Crystal	Symmetry	Functional	Volume [Å³/atom]
AgLuS$_{2}$	No. 166	r2SCAN+rVV10	20.3